Relaxed structures from a DFT study of an O vacancy near the interface of orthorhombic HfO2(100) on amorphous SiO2

They can include metastable forms and reference structures, such as a clean host or a free molecule. Learned potentials proposed many of the starting structures, and made any amorphous part.

A reaction's end (HHf50O173Si37, charge +1), relaxed in r2SCAN:
261
Lattice="11.2608 0 0 0.0512 11.2991 0 0 0 25.829" pbc="T T T"
O 11.149 10.228 0.022
O 6.701 1.076 0.115
O 2.859 6.02 0.116
O 4.922 7.654 0.215
O 9.263 1.894 0.276
O 0.341 6.767 0.294
O 7.229 8.85 0.287
O 4.849 4.143 0.412
O 2.434 10.925 0.376
Hf 2.393 1.838 0.941
Hf 9.066 4.106 0.935
Hf 1.084 4.963 0.948
Hf 3.534 9.303 1.081
Hf 11.24 8.574 1.17
Hf 6.795 10.701 1.248
Hf 5.87 2.786 1.333
Hf 4.597 5.88 1.264
Hf 10.415 0.611 1.427
Hf 8.187 7.371 1.396
O 8.745 10.702 1.749
O 4.216 1.589 1.778
O 10.858 3.683 1.833
O 6.536 6.178 1.863
O 1.842 8.414 1.878
O 0.936 1.085 2.448
O 7.659 3.315 2.4
O 2.008 3.383 2.438
O 5.312 10.048 2.394
O 9.885 7.896 2.541
O 3.192 5.557 2.632
O 8.847 5.579 2.569
O 4.141 7.873 2.641
O 6.457 1.014 2.713
O 10.988 10.185 2.665
O 0.706 6.103 2.937
O 5.278 3.975 3.033
O 7.476 8.605 3.007
O 3.007 10.666 3.019
O 9.755 1.617 3.112
Hf 4.585 0.508 3.594
Hf 0.252 2.835 3.603
Hf 7.015 5.089 3.627
Hf 2.404 7.291 3.599
Hf 9.228 9.653 3.698
Hf 7.909 1.804 4.006
Hf 3.409 4.05 4.001
Hf 10.252 6.272 4.004
Hf 5.623 8.55 3.952
Hf 1.248 10.831 3.969
O 3.464 1.95 4.46
O 10.288 4.21 4.519
O 5.783 6.484 4.476
O 1.234 8.738 4.495
O 8.049 11.045 4.521
O 0.491 1.28 5.023
O 7.258 3.55 5.045
O 9.518 8.068 5.041
O 5.029 10.309 5.011
O 2.724 5.795 5.102
O 1.657 3.528 5.226
O 8.417 5.799 5.199
O 3.909 8.043 5.241
O 10.657 10.334 5.246
O 6.132 1.289 5.303
O 4.636 4.237 5.725
O 0.154 6.495 5.729
O 6.9 8.781 5.691
O 2.432 11.034 5.725
O 9.106 2.009 5.763
Hf 0.059 8.591 6.246
Hf 2.278 1.784 6.266
Hf 9.054 4.064 6.274
Hf 4.537 6.314 6.257
Hf 6.809 10.845 6.26
Hf 10.31 0.622 6.595
Hf 5.819 2.861 6.645
Hf 1.339 5.103 6.65
Hf 8.071 7.39 6.574
Hf 3.621 9.629 6.596
O 6.379 6.192 7.108
O 1.896 8.499 7.127
O 4.091 1.726 7.186
O 10.875 3.942 7.178
O 8.624 10.778 7.16
O 0.814 1.126 7.606
O 9.847 7.923 7.627
O 5.374 10.196 7.637
O 7.59 3.417 7.706
O 3.129 5.626 7.684
O 8.735 5.651 7.821
O 4.249 7.932 7.845
O 10.989 10.162 7.801
O 6.485 1.141 7.948
O 1.959 3.368 7.946
O 7.482 8.513 8.338
O 9.721 1.725 8.435
O 5.217 3.924 8.432
O 0.748 6.227 8.353
O 3.046 10.761 8.377
Hf 4.706 0.624 8.929
Hf 0.157 2.861 8.944
Hf 6.903 5.191 8.884
Hf 2.482 7.393 8.857
Hf 9.174 9.693 8.851
Hf 1.196 10.784 9.136
Hf 10.15 6.394 9.163
Hf 7.877 1.908 9.326
Hf 3.399 4.019 9.334
Hf 5.663 8.659 9.273
O 5.649 6.556 9.683
O 1.2 8.727 9.652
O 10.268 4.322 9.848
O 8.215 11.205 9.947
O 3.486 1.931 9.981
O 0.589 1.21 10.148
O 9.544 8.131 10.218
O 5.123 10.421 10.23
O 2.696 5.805 10.252
O 10.643 10.333 10.329
O 7.248 3.694 10.399
O 8.351 5.947 10.376
O 3.848 8.156 10.531
O 6.131 1.443 10.601
O 1.567 3.519 10.671
O 11.236 6.534 11.015
O 6.943 8.904 10.961
O 4.602 4.269 11.058
O 2.248 10.801 11.123
O 9.095 2.196 11.151
Hf 4.434 6.369 11.428
Hf 0.108 8.63 11.41
Hf 2.175 1.528 11.491
Hf 8.973 4.259 11.472
Hf 9.925 0.401 11.649
Hf 6.688 10.914 11.639
Hf 1.224 5.275 11.84
Hf 8.189 7.531 11.823
Hf 5.88 3.03 12.085
O 6.345 6.322 12.155
O 1.787 8.184 12.305
Hf 3.322 9.438 12.296
O 10.756 3.977 12.593
O 8.426 11.017 12.562
O 0.241 1.448 12.725
O 2.994 5.791 12.831
O 9.859 8.145 12.869
O 10.965 10.277 12.892
O 3.46 1.036 12.959
O 8.745 5.782 12.964
O 6.077 1.251 13.112
O 5.137 10.348 13.05
O 7.449 3.77 13.209
O 4.588 7.709 13.164
O 1.894 3.282 13.306
Si 0.313 2.88 13.384
O 7.264 8.234 13.541
O 4.558 3.433 13.598
Si 6.073 7.194 13.567
Si 4.774 0.502 13.76
O 0.788 5.82 13.787
Si 10.298 9.261 13.98
Si 7.788 5.124 14.12
O 2.697 9.851 14.174
Si 2.268 6.117 14.322
Si 3.193 3.52 14.401
O 6.462 5.975 14.616
O 0.289 8.73 14.845
H 11.163 2.742 14.866
O 9.153 9.638 15.063
O 2.893 4.891 15.19
O 2.517 7.433 15.203
Si 1.869 8.921 15.181
O 4.753 0.654 15.393
O 2.865 2.345 15.475
O 8.695 4.942 15.451
O 0.41 0.302 15.887
Si 11.148 1.754 16.218
Si 4.109 1.809 16.362
O 9.564 1.778 16.38
O 9.406 7.372 16.379
O 5.073 3.124 16.53
Si 9.12 8.966 16.548
Si 9.373 5.789 16.67
O 1.778 9.541 16.714
O 10.823 5.1 16.96
O 0.687 2.779 17.124
Si 0.519 10.46 17.122
O 7.513 3.053 17.314
O 7.702 9.19 17.339
O 10.361 9.691 17.335
Si 6.047 3.554 17.749
Si 8.775 2.205 17.761
O 3.659 1.395 17.871
Si 11.145 3.913 18.017
O 6.107 5.127 18.144
O 8.648 5.534 18.078
O 0.633 0.152 18.411
O 8.346 0.875 18.536
O 9.847 3.103 18.584
Si 7.044 8.923 18.826
O 5.592 2.694 19.037
Si 7.35 5.809 18.978
O 0.782 4.365 19.241
O 7.333 7.39 19.194
O 5.442 9.043 19.155
Si 4.254 1.834 19.34
O 1.36 6.91 19.636
O 0.729 9.413 19.843
O 7.77 9.964 19.828
Si 8.485 0.072 19.938
Si 0.353 10.963 19.939
O 4.678 0.505 20.122
Si 1.229 5.455 20.33
O 10.069 11.116 20.276
O 3.321 2.672 20.385
O 7.501 5.109 20.417
Si 1.585 8.251 20.52
O 3.132 8.709 20.501
Si 4.741 8.776 20.616
O 2.675 5.11 20.919
O 1.099 0.476 21.062
O 7.92 0.999 21.107
O 5.125 4.362 21.176
O 5.278 7.422 21.323
Si 3.614 3.917 21.424
O 0.2 5.541 21.581
Si 4.718 0.168 21.712
Si 6.617 4.645 21.69
O 5.162 9.913 21.697
O 0.934 8.009 21.991
O 7.275 3.299 22.259
O 3.3 0.385 22.396
Si 7.254 1.701 22.372
Si 1.733 0.669 22.531
O 5.757 1.115 22.505
Si 0.415 6.656 22.754
O 6.517 5.768 22.852
Si 5.493 7.025 22.884
O 3.425 3.693 23.023
O 1.447 2.155 23.107
O 4.09 6.718 23.608
O 10.328 6.739 23.632
O 1.213 10.907 23.627
O 8.103 1.387 23.723
O 6.196 8.224 23.739
O 1.612 6.288 23.757
Si 2.548 2.863 24.114
Si 2.813 6.981 24.61
O 3.335 1.746 24.952
O 2.643 8.503 25.129
Si 7.903 1.912 25.22
Si 10.136 6.423 25.23
Si 5.864 8.687 25.232
Si 1.132 11.073 25.219
O 1.88 3.582 25.468
O 10.634 4.777 25.493
O 7.411 3.413 25.582
O 5.189 10.112 25.608
O 0.579 1.242 25.745
O 8.59 5.878 25.791
O 9.633 7.969 25.821

A reaction's end (HHf50O173Si37, charge +1), relaxed in r2SCAN:
261
Lattice="11.2608 0 0 0.0512 11.2991 0 0 0 25.829" pbc="T T T"
O 11.161 10.223 0.019
O 6.71 1.072 0.103
O 2.858 6.022 0.093
O 4.922 7.66 0.22
O 9.268 1.886 0.266
O 0.349 6.765 0.277
O 7.232 8.85 0.294
O 4.853 4.142 0.409
O 2.444 10.93 0.378
Hf 2.398 1.839 0.937
Hf 9.068 4.099 0.931
Hf 1.088 4.964 0.948
Hf 3.537 9.306 1.09
Hf 11.242 8.567 1.166
Hf 6.797 10.704 1.249
Hf 5.873 2.782 1.326
Hf 4.593 5.881 1.255
Hf 10.417 0.605 1.425
Hf 8.188 7.364 1.393
O 8.747 10.698 1.749
O 4.219 1.585 1.777
O 10.861 3.681 1.831
O 6.533 6.173 1.861
O 1.843 8.411 1.876
O 0.936 1.08 2.447
O 7.658 3.31 2.396
O 2.008 3.376 2.438
O 5.316 10.044 2.398
O 9.885 7.891 2.537
O 3.183 5.552 2.618
O 8.844 5.574 2.571
O 4.14 7.869 2.649
O 6.458 1.012 2.71
O 10.989 10.179 2.665
O 0.701 6.102 2.933
O 5.277 3.969 3.032
O 7.478 8.593 3.013
O 3.008 10.661 3.021
O 9.754 1.614 3.109
Hf 4.587 0.504 3.597
Hf 0.251 2.829 3.603
Hf 7.012 5.083 3.626
Hf 2.401 7.286 3.601
Hf 9.226 9.646 3.7
Hf 7.909 1.799 4.007
Hf 3.409 4.045 3.997
Hf 10.249 6.266 4.006
Hf 5.624 8.544 3.958
Hf 1.247 10.825 3.972
O 3.462 1.945 4.46
O 10.286 4.204 4.523
O 5.782 6.476 4.48
O 1.234 8.733 4.5
O 8.047 11.039 4.522
O 0.488 1.274 5.024
O 7.257 3.543 5.045
O 9.516 8.06 5.042
O 5.027 10.304 5.015
O 2.724 5.788 5.096
O 1.654 3.523 5.226
O 8.415 5.792 5.206
O 6.129 1.284 5.302
O 3.909 8.037 5.252
O 10.656 10.326 5.252
O 4.633 4.23 5.726
O 0.154 6.49 5.729
O 6.898 8.774 5.698
O 2.43 11.028 5.729
O 9.104 2.002 5.766
Hf 2.274 1.778 6.268
Hf 9.048 4.057 6.279
Hf 4.535 6.304 6.263
Hf 0.054 8.582 6.253
Hf 6.803 10.84 6.266
Hf 10.305 0.611 6.601
Hf 5.814 2.854 6.649
Hf 8.066 7.381 6.582
Hf 3.614 9.621 6.605
Hf 1.335 5.095 6.651
O 6.374 6.186 7.12
O 1.887 8.494 7.139
O 4.086 1.721 7.19
O 10.868 3.94 7.187
O 8.62 10.766 7.163
O 0.81 1.118 7.61
O 9.84 7.912 7.632
O 5.368 10.189 7.643
O 7.584 3.412 7.713
O 3.121 5.621 7.683
O 8.729 5.641 7.837
O 10.981 10.154 7.815
O 6.477 1.136 7.949
O 1.955 3.361 7.946
O 4.237 7.926 7.862
O 7.473 8.503 8.348
O 9.716 1.718 8.439
O 5.213 3.917 8.439
O 0.739 6.22 8.357
O 3.038 10.755 8.387
Hf 4.696 0.624 8.94
Hf 0.155 2.85 8.945
Hf 6.895 5.184 8.902
Hf 2.471 7.376 8.868
Hf 9.163 9.683 8.861
Hf 1.191 10.775 9.149
Hf 10.145 6.378 9.178
Hf 7.87 1.899 9.331
Hf 3.393 4.008 9.345
Hf 5.653 8.654 9.281
O 5.638 6.555 9.698
O 1.196 8.714 9.673
O 10.284 4.31 9.879
O 8.188 11.19 9.936
O 3.476 1.925 9.992
O 0.576 1.2 10.152
O 9.539 8.112 10.222
O 5.113 10.417 10.239
O 2.683 5.79 10.259
O 7.255 3.686 10.417
O 8.353 5.925 10.393
O 10.632 10.318 10.351
O 6.125 1.44 10.6
O 3.83 8.161 10.562
O 1.564 3.5 10.667
O 11.24 6.515 11.042
O 6.934 8.897 10.968
O 4.601 4.267 11.061
O 2.233 10.803 11.136
O 9.086 2.177 11.156
Hf 4.407 6.364 11.443
Hf 0.099 8.611 11.421
Hf 2.141 1.552 11.518
Hf 8.994 4.231 11.506
Hf 6.689 10.908 11.635
Hf 9.949 0.405 11.665
Hf 8.166 7.51 11.82
Hf 1.178 5.206 11.881
Hf 5.888 3.034 12.085
O 6.322 6.309 12.165
Hf 3.296 9.461 12.3
O 1.769 8.216 12.358
O 8.431 11.014 12.553
O 0.265 1.435 12.721
O 10.745 3.906 12.671
O 2.95 5.785 12.83
O 9.833 8.138 12.862
O 10.96 10.271 12.928
O 3.438 1.015 12.979
O 8.739 5.776 12.975
O 6.069 1.242 13.099
O 5.117 10.334 13.065
O 7.453 3.76 13.237
O 4.564 7.691 13.196
O 1.876 3.267 13.316
O 7.248 8.218 13.544
Si 0.271 2.813 13.567
O 4.553 3.433 13.585
Si 6.056 7.178 13.58
Si 4.772 0.498 13.758
O 0.76 5.814 13.818
Si 10.251 9.248 13.975
Si 7.791 5.122 14.141
O 2.578 9.928 14.21
Si 2.246 6.11 14.33
Si 3.184 3.52 14.383
O 6.456 5.963 14.629
O 0.224 8.712 14.875
O 9.1 9.656 15.038
H 1.206 0.17 15.142
O 2.898 4.891 15.187
O 2.49 7.441 15.205
Si 1.807 8.905 15.178
O 4.772 0.64 15.392
O 2.906 2.337 15.468
O 8.705 4.984 15.476
O 0.522 0.411 15.81
Si 11.186 2.066 15.799
O 9.664 1.778 16.26
Si 4.158 1.816 16.355
O 9.381 7.428 16.418
O 5.142 3.11 16.519
Si 9.067 9.017 16.532
Si 9.391 5.837 16.688
O 1.718 9.593 16.697
O 0.712 2.888 16.933
O 10.863 5.201 16.953
Si 0.487 10.511 17.159
O 7.588 3.001 17.283
O 7.656 9.245 17.322
O 10.305 9.811 17.284
Si 8.898 2.176 17.663
Si 6.133 3.516 17.736
O 3.694 1.407 17.861
Si 11.216 3.946 17.928
O 6.174 5.089 18.135
O 8.696 5.549 18.105
O 0.604 0.226 18.401
O 8.495 0.852 18.473
O 9.935 3.108 18.486
Si 7.024 8.95 18.816
O 5.659 2.661 19.025
Si 7.381 5.821 18.977
O 7.328 7.411 19.145
O 0.847 4.367 19.178
O 5.428 9.052 19.165
Si 4.298 1.837 19.329
O 1.379 6.917 19.605
O 0.796 9.445 19.756
O 7.76 10.003 19.8
Si 8.527 0.087 19.902
Si 0.371 10.981 19.933
O 4.682 0.493 20.107
Si 1.254 5.452 20.289
O 10.089 11.06 20.302
O 3.367 2.683 20.368
O 7.523 5.163 20.436
Si 1.583 8.259 20.49
O 3.136 8.695 20.538
Si 4.744 8.776 20.633
O 2.697 5.116 20.898
O 7.963 1.049 21.048
O 1.122 0.477 21.059
O 5.151 4.375 21.171
O 5.304 7.426 21.329
Si 3.639 3.929 21.412
O 0.22 5.541 21.54
Si 4.736 0.176 21.7
Si 6.639 4.665 21.694
O 5.169 9.917 21.707
O 0.865 8.034 21.932
O 7.306 3.316 22.246
Si 7.29 1.717 22.336
O 3.325 0.408 22.394
Si 1.755 0.676 22.532
O 5.795 1.124 22.462
Si 0.404 6.665 22.715
O 6.527 5.77 22.872
Si 5.507 7.031 22.893
O 3.435 3.7 23.01
O 1.459 2.161 23.104
O 4.1 6.73 23.608
O 10.327 6.717 23.614
O 1.237 10.91 23.624
O 8.117 1.392 23.7
O 1.619 6.339 23.711
O 6.207 8.231 23.747
Si 2.561 2.872 24.108
Si 2.813 6.997 24.598
O 3.347 1.756 24.949
O 2.649 8.515 25.13
Si 7.91 1.908 25.203
Si 10.14 6.416 25.218
Si 5.867 8.691 25.239
Si 1.143 11.07 25.218
O 1.886 3.587 25.462
O 10.639 4.773 25.491
O 7.418 3.407 25.572
O 5.193 10.116 25.613
O 0.586 1.239 25.742
O 8.594 5.871 25.789
O 9.637 7.961 25.811

A reaction's end (HHf50O173Si37, charge +1), relaxed in HSE06:
261
Lattice="11.2608 0 0 0.0512 11.2991 0 0 0 25.829" pbc="T T T"
O 9.642 7.96 0.002
O 11.164 10.217 0.032
O 6.718 1.071 0.128
O 2.868 6.013 0.111
O 4.935 7.65 0.218
O 9.273 1.895 0.275
O 0.349 6.765 0.294
O 7.238 8.848 0.282
O 4.871 4.149 0.416
O 2.442 10.923 0.378
Hf 2.392 1.83 0.942
Hf 9.074 4.105 0.94
Hf 1.091 4.964 0.956
Hf 3.543 9.3 1.085
Hf 11.246 8.563 1.18
Hf 5.877 2.786 1.338
Hf 4.603 5.878 1.268
Hf 6.801 10.691 1.257
Hf 10.417 0.602 1.427
Hf 8.189 7.367 1.398
O 4.217 1.601 1.784
O 10.863 3.701 1.845
O 8.75 10.705 1.756
O 6.539 6.184 1.875
O 1.849 8.423 1.886
O 0.931 1.085 2.448
O 7.659 3.319 2.406
O 2.005 3.379 2.441
O 5.31 10.051 2.399
O 9.879 7.898 2.546
O 3.184 5.556 2.625
O 8.844 5.583 2.574
O 4.144 7.87 2.643
O 6.456 1.014 2.715
O 10.988 10.182 2.668
O 0.706 6.122 2.935
O 5.28 3.99 3.029
O 7.476 8.623 2.995
O 3.009 10.679 3.019
O 9.759 1.623 3.105
Hf 4.584 0.508 3.593
Hf 0.25 2.83 3.604
Hf 7.017 5.087 3.631
Hf 2.405 7.289 3.599
Hf 9.229 9.65 3.7
Hf 7.913 1.802 4.009
Hf 3.411 4.048 3.998
Hf 10.253 6.27 4.008
Hf 5.626 8.549 3.954
Hf 1.25 10.828 3.971
O 3.478 1.957 4.467
O 10.3 4.217 4.527
O 5.795 6.492 4.483
O 1.246 8.744 4.502
O 8.062 11.052 4.527
O 0.502 1.277 5.022
O 7.268 3.549 5.046
O 9.526 8.066 5.044
O 5.038 10.311 5.011
O 2.734 5.793 5.098
O 1.665 3.527 5.225
O 8.425 5.798 5.202
O 3.92 8.044 5.243
O 10.665 10.331 5.247
O 6.147 1.29 5.308
O 4.647 4.243 5.718
O 0.166 6.503 5.723
O 6.915 8.788 5.681
O 2.444 11.04 5.718
O 9.12 2.016 5.755
Hf 0.063 8.588 6.247
Hf 2.281 1.781 6.263
Hf 9.057 4.063 6.275
Hf 4.541 6.31 6.256
Hf 6.814 10.842 6.259
Hf 10.311 0.619 6.596
Hf 5.819 2.86 6.646
Hf 1.342 5.103 6.648
Hf 8.073 7.389 6.576
Hf 3.623 9.629 6.596
O 6.383 6.203 7.113
O 1.899 8.511 7.132
O 4.094 1.739 7.191
O 10.879 3.956 7.184
O 8.627 10.788 7.169
O 0.813 1.132 7.602
O 9.847 7.926 7.628
O 5.374 10.2 7.633
O 7.589 3.422 7.706
O 3.127 5.634 7.679
O 8.733 5.656 7.822
O 4.248 7.938 7.847
O 10.988 10.166 7.8
O 1.959 3.375 7.946
O 6.483 1.148 7.951
O 0.752 6.237 8.345
O 7.486 8.525 8.329
O 9.725 1.737 8.426
O 5.22 3.936 8.425
O 3.049 10.772 8.368
Hf 4.705 0.624 8.924
Hf 0.158 2.86 8.939
Hf 6.903 5.192 8.883
Hf 2.482 7.393 8.854
Hf 9.179 9.691 8.85
Hf 1.2 10.78 9.137
Hf 10.155 6.388 9.163
Hf 7.88 1.908 9.326
Hf 3.402 4.015 9.334
Hf 5.667 8.661 9.27
O 5.659 6.565 9.685
O 1.206 8.731 9.655
O 10.279 4.326 9.852
O 3.497 1.936 9.987
O 8.24 11.215 9.959
O 0.6 1.21 10.139
O 2.704 5.804 10.249
O 9.55 8.127 10.217
O 5.141 10.425 10.22
O 10.651 10.329 10.328
O 7.257 3.694 10.397
O 8.361 5.944 10.375
O 3.856 8.158 10.531
O 6.145 1.445 10.601
O 1.579 3.517 10.672
O 4.614 4.278 11.05
O 11.247 6.535 11.008
O 6.957 8.914 10.951
O 9.102 2.202 11.142
O 2.258 10.804 11.118
Hf 4.437 6.371 11.422
Hf 0.105 8.627 11.409
Hf 2.173 1.526 11.489
Hf 8.977 4.257 11.471
Hf 9.913 0.399 11.641
Hf 6.687 10.917 11.64
Hf 1.227 5.27 11.838
Hf 8.186 7.53 11.817
Hf 5.88 3.031 12.08
O 6.348 6.331 12.152
O 1.783 8.191 12.303
Hf 3.317 9.434 12.3
O 10.758 3.975 12.597
O 8.418 11.04 12.568
O 0.239 1.451 12.711
O 2.994 5.792 12.825
O 9.855 8.145 12.865
O 10.947 10.276 12.887
O 3.446 1.035 12.965
O 8.743 5.784 12.961
O 5.129 10.358 13.043
O 6.063 1.255 13.106
O 7.444 3.781 13.203
O 4.589 7.709 13.157
O 1.886 3.28 13.315
Si 0.308 2.874 13.386
O 7.26 8.24 13.53
O 4.547 3.429 13.584
Si 6.073 7.2 13.56
Si 4.764 0.508 13.756
O 0.796 5.815 13.779
Si 10.291 9.26 13.977
Si 7.781 5.133 14.113
O 2.697 9.844 14.178
Si 2.271 6.116 14.314
Si 3.192 3.52 14.397
O 6.458 5.984 14.607
O 0.285 8.738 14.839
H 11.139 2.724 14.859
O 9.149 9.627 15.065
O 2.9 4.894 15.181
O 2.508 7.429 15.199
Si 1.863 8.917 15.178
O 4.751 0.657 15.388
O 8.679 4.955 15.449
O 2.869 2.353 15.478
O 0.4 0.3 15.9
Si 11.13 1.744 16.231
Si 4.112 1.811 16.357
O 9.55 1.768 16.39
O 9.402 7.37 16.387
O 5.076 3.123 16.524
Si 9.117 8.961 16.55
Si 9.359 5.79 16.671
O 1.771 9.536 16.709
O 10.803 5.097 16.963
O 0.665 2.783 17.119
Si 0.515 10.451 17.125
O 7.503 3.047 17.319
O 7.702 9.186 17.345
O 10.359 9.685 17.332
Si 6.04 3.558 17.744
Si 8.761 2.199 17.769
O 3.665 1.396 17.865
Si 11.125 3.913 18.017
O 6.101 5.13 18.135
O 8.634 5.537 18.077
O 0.628 0.14 18.415
O 8.336 0.876 18.551
O 9.833 3.1 18.582
Si 7.038 8.921 18.828
O 5.578 2.709 19.032
Si 7.337 5.809 18.976
O 0.754 4.362 19.245
O 7.321 7.388 19.195
O 5.437 9.039 19.156
Si 4.25 1.84 19.334
O 1.34 6.898 19.631
O 0.724 9.403 19.835
O 7.759 9.963 19.83
Si 8.48 0.066 19.946
Si 0.346 10.949 19.94
O 4.679 0.517 20.119
Si 1.214 5.447 20.33
O 10.063 11.098 20.27
O 3.312 2.672 20.373
O 7.477 5.104 20.411
Si 1.574 8.237 20.509
O 3.122 8.683 20.481
Si 4.726 8.771 20.61
O 2.664 5.1 20.901
O 1.082 0.454 21.073
O 7.933 0.99 21.122
O 5.109 4.354 21.198
O 5.271 7.429 21.329
Si 3.595 3.91 21.42
O 0.202 5.536 21.592
Si 4.707 0.173 21.705
Si 6.604 4.641 21.69
O 5.125 9.914 21.689
O 0.921 8.005 21.978
O 7.263 3.292 22.25
O 3.292 0.409 22.385
Si 7.252 1.696 22.375
Si 1.722 0.66 22.536
O 5.762 1.097 22.5
O 6.517 5.771 22.844
Si 0.417 6.658 22.756
Si 5.496 7.029 22.885
O 3.382 3.681 23.012
O 1.417 2.137 23.118
O 4.101 6.719 23.617
O 10.335 6.734 23.64
O 1.226 10.891 23.634
O 8.097 1.394 23.728
O 6.197 8.227 23.74
O 1.622 6.313 23.753
Si 2.521 2.852 24.114
Si 2.825 6.983 24.616
O 3.318 1.744 24.949
O 2.663 8.499 25.141
Si 7.91 1.91 25.228
Si 10.145 6.419 25.238
Si 5.872 8.684 25.235
Si 1.141 11.063 25.224
O 1.87 3.573 25.473
O 10.639 4.78 25.505
O 7.419 3.406 25.594
O 5.2 10.105 25.62
O 0.581 1.227 25.749
O 8.6 5.875 25.8
